With HSE06, we obtain for P-4m2 AlInAs2(001) [zincblende (100)] on F-43m InP(100), fit 2 (remark: not checked against measurements) a VBO (AlInAs2 − InP) of 0.22 eV and a CBO (AlInAs2 − InP) of 0.24 eV.

With r2SCAN+rVV10 with HSE06 band edges, we obtain for PtSTe on WS2 a CBO (PtSTe − WS2) of -0.009 eV.